Q: What does r2SCAN give for SrMgSi (Pnma) (+1% uniaxial strain along [100])?
A: The calculated direct band gap is 0.284 eV.